Computed values

1. wurtzite-structure GaN with 33.3% of its cation sites occupied by Yb, zero external stress, random alloy modelled by one Ga$_{32}$Yb$_{16}$N$_{48}$ SQS: LDA (remark: not checked against measurements) static permittivity perpendicular to c (at fixed strain) 10.87, static permittivity along c (at fixed strain) 13.67
2. wurtzite-structure GaN with 16.7% of its cation sites occupied by Lu, (0001) film, +1% biaxial strain, one Ga$_{40}$Lu$_{8}$N$_{48}$ SQS: r2SCAN+rVV10 (remark: not checked against measurements) static permittivity perpendicular to c (at fixed strain) 10.32, static permittivity along c (at fixed strain) 12.05
3. wurtzite AlN with Lu on 33.3% of the cation sites, (0001) film at -3% biaxial strain, one quasi-random Al32Lu16N48 cell: PBEsol (remark: not checked against measurements) static permittivity perpendicular to c (at fixed strain) 9.68, static permittivity along c (at fixed strain) 11.43
4. wurtzite AlN doped with La (16.7% of all cation sites), with the dopants filling adjacent c-planes in sequence, fully relaxed Al$_{40}$La$_{8}$N$_{48}$ supercell: LDA static permittivity perpendicular to c (at fixed strain) 12.79, static permittivity along c (at fixed strain) 13.09
5. wurtzite-structure GaN with 16.7% of its cation sites occupied by Gd, (0001) film, -1% biaxial strain, one Ga$_{40}$Gd$_{8}$N$_{48}$ SQS: r2SCAN+rVV10 (remark: not checked against measurements) static permittivity perpendicular to c (at fixed strain) 10.66, static permittivity along c (at fixed strain) 12.33
6. wurtzite-structure Ga$_{0.75}$Sc$_{0.25}$N with 12.5% of its cation sites occupied by Lu, zero external stress, random alloy modelled by one Ga$_{30}$Sc$_{12}$Lu$_{6}$N$_{48}$ SQS: LDA (remark: not checked against measurements) static permittivity perpendicular to c (at fixed strain) 11.02, static permittivity along c (at fixed strain) 14.89
7. wurtzite Al0.67Sc0.33N with Ca on 8.33% of the cation sites and Si on 8.33% of the cation sites, stress-free, one quasi-random Al24Sc16Si4Ca4N48 cell: HSE06 static permittivity perpendicular to c (at fixed strain) 9.83, static permittivity along c (at fixed strain) 13.36
8. wurtzite AlN with Ga on 16.7% of the cation sites and Lu on 16.7% of the cation sites, stress-free, one quasi-random Al32Ga8Lu8N48 cell: PBEsol static permittivity perpendicular to c (at fixed strain) 9.45, static permittivity along c (at fixed strain) 11.42